First-principles data

Formula & System & Theory & Remark & ΔH_298 with respect to the isolated reactants [kJ/mol] \\
\hline
intermediate of the gas-phase ligand exchange PtH(CH3)(cod) + SiH4 → PtH2(cod) + SiH3CH3 & singlet, whose only reacting bonds are the old Pt-C and the new Pt-H; cod: 1,5-cyclooctadiene & PW6B95-D3(BJ)//ωB97X-D3(BJ) & not checked against measurements & -5.8 \\
reactant complex of the gas-phase ligand exchange MoCp2Cl2 + AlCl3 → MoCpCl3 + AlCpCl2 & singlet spin state & PBE0-D3(BJ)//ωB97X-D3(BJ) & not checked against measurements; spin-contaminated & -155.8 \\
the reactant complex of the gas-phase ligand exchange Ga(CH3)3 + Si(CH3)3(N(CH3)2) → Ga(N(CH3)2)(CH3)2 + Si(CH3)4 & singlet & PBE0-D3(BJ)//ωB97X-D3(BJ) & not checked against measurements & -69.0 \\
the product complex of the gas-phase ligand exchange Cu(dmap)2 + Al(CH3)2Cl → Cu(dmap)Cl + Al(dmap)(CH3)2 & doublet; dmap: 1-dimethylamino-2-propoxide & ωB97M-V//ωB97X-D3(BJ) & not checked against measurements & -241.6 \\